Calculated properties

[DFT (r2SCAN)] Hg3SSeTe (No. 44), neutral Hg vacancy (V_Hg) (next to 2 S and 2 Se), 30-atom host supercell, chemical potentials taken from the elemental phases (remark: doubtful): defect formation enthalpy ΔHf = 2.06 eV
[DFT-PBEsol] IrAsSe (No. 198): E_f = -0.55 eV/atom
[N12] Zn4PdPt3Ca2 (No. 21), Al incorporated on the Zn sublattice (Al_Zn) (site 2 of 3), substituted fraction x = 1/12: density of states within about 0.4 eV of the Fermi energy = 0.312 states/eV per atom
[DFT (LDA)] MoTaS4 (No. 51), ultrathin sheet, 3 layers thick: WF = 6.31 eV
[DFT (r2SCAN)] Mg2PbGe3Sn2Se8 (No. 12): volume per atom = 24.1 Å3/atom
[rev-vdW-DF2] Nb2Ta6CN3 (No. 10): density of states within about 0.4 eV of the Fermi energy = 0.406 states/eV per atom
[PET-MAD-S 1.6 (machine-learned potential)] BiPtBa (No. 194), (11-20) facet, 9.4 Å thick film: surface energy γ = 0.65 J m⁻²
[DFT-PBEsol] Pd2Au5Ag2 (C2/m), (001) surface, 8.1 Å film: WF = 4.92 eV
[DFT (r2SCAN)] CoCr2 (No. 139), (110) facet, 8.5 Å thick film: surface energy γ = 3.63 J m⁻²
[r²SCAN+D4] La3Se4 (I-43d), P substituting for Se, 6.25% P: density of states within about 0.4 eV of the Fermi energy = 0.638 states/eV per atom
[hybrid DFT (HSE06)] GaInAs2, thin (110)-oriented layer, ≈8-Å-thick layer: calculated electronic band gap = 1.66 eV
[DFT-PBEsol] In8AuPd6 (No. 148), neutral Au antisite on the Pd site (Au_Pd), 30-atom host supercell, chemical potentials taken from the elemental phases: defect formation enthalpy ΔHf = 0.55 eV
[vdW-DF2] CoFeCuGe2 (No. 51): volume per atom = 14.1 Å3/atom
[PET-MAD-S 1.6+D3(BJ) (machine-learned potential)] AlCsSe2 (No. 40): VRH shear modulus G = 7.50 GPa, polycrystalline Young's modulus (Hill) = 19.35 GPa, polycrystalline Poisson's ratio ν (Hill average) = 0.289, polycrystalline longitudinal sound velocity = 2.670 km/s, polycrystalline shear wave velocity = 1.454 km/s, Debye characteristic temperature from elastic data = 144.7 K
[MACE-MPA-0 (machine-learned potential)] Al6S2OSe6 (No. 44): compression modulus = 32 GPa
[hybrid DFT (HSE06)] Li3BaNb4O12 (Im-3), neutral Li vacancy, 40-atom cell, from the pure elements (remark: doubtful: it includes the strain energy of another functional's geometry): defect formation enthalpy ΔHf = 1.78 eV
[MACE-MPA-0 (machine-learned potential)] Mn2CrSi (No. 123): compression modulus = 170 GPa
[MACE-MPA-0 (machine-learned potential)] NiCo5Se8 (No. 119), neutral Co vacancy (V_Co) (6-fold site), 28-atom host supercell, chemical potentials taken from the elemental phases: defect formation enthalpy ΔHf = 1.52 eV
[DFT (r2SCAN)] Cu3Ag2 (No. 123): unit-cell edge length a = 2.825 Å, c lattice constant = 17.31 Å, density = 9.772 g/cm3, mean nearest-neighbor separation = 2.581 Å, shortest interatomic distance = 2.467 Å
[DFT (LDA)] Ga3Ni4Mg (No. 166), (10-10) facet, 4.7 Å thick film (remark: doubtful: it includes the strain energy of another functional's geometry): surface energy γ = 1.50 J m⁻²
[DFT (r2SCAN)] Ga3InAu4Sr2 (No. 115), neutral Au interstitial (Au_i), 30-atom host supercell, chemical potentials taken from the elemental phases: defect formation enthalpy ΔHf = 0.84 eV
[hybrid DFT (HSE06)] GaCu2NiSc4 (No. 166), (11-20) facet, 4.5 Å thick film: density of states within about 0.2 eV of the Fermi energy = 0.688 states/eV per atom
[r²SCAN+D3(BJ)] Ca2NF (No. 227), (001) facet, 7.4 Å thick film: calculated electronic band gap = 1.55 eV
[hybrid DFT (HSE06)] Mg2GeO4 (Pbam), neutral O interstitial, 28-atom cell: calculated largest gap near EF = 5.037 eV, calculated electronic gap between occupied and empty levels = 5.037 eV [measured: Mg2GeO4 (spinel, Fd-3m): optical gap 5.1 eV (film, spectroscopic ellipsometry)]
[MS-B86bl] NpSi3 (No. 123): density of states within about 0.4 eV of the Fermi energy = 1.105 states/eV per atom, maximum spin magnetic moment on a single atom = 2.391 Bohr magnetons
[DFT-PBEsol] MnCa2O3 (No. 164), Bi incorporated on the Mn sublattice (Bi_Mn), substituted fraction x = 1/4 (remark: doubtful): total spin magnetic moment of the cell = 14 Bohr magnetons
[PBEsol+DMFT] CuPdBa2P2 (No. 187), neutral Pd vacancy (V_Pd), supercell of 24 atoms: largest screened d-shell local moment in the paramagnetic phase = 0.023 Bohr magnetons, highest instantaneous on-site magnetic moment of the d electrons = 0.664 Bohr magnetons
[DFT (r2SCAN)] TiHfSe3Te (No. 11): density of states within about 0.4 eV of the Fermi energy = 0.319 states/eV per atom
[DFT-PBEsol] Ti2Mo2C3 (R-3m), N substituting for C (next to 6 Ti), 1 in 12: density of states within about 0.4 eV of the Fermi energy = 0.314 states/eV per atom
[hybrid DFT (HSE06)] BaEuFe2O5 (P4/mmm) (remark: not the ground state): maximum spin magnetic moment on a single atom = 6.043 Bohr magnetons
[DFT-PBEsol] In3NiPd2 (No. 123): density of states within about 0.4 eV of the Fermi energy = 0.391 states/eV per atom
[HSE06+D3(BJ)] Sn3HfSe8 (No. 2), Sb incorporated on the Se sublattice (Sb_Se) (site 1 of 4), substituted fraction x = 1/16: calculated electronic gap between occupied and empty levels = 0.000 eV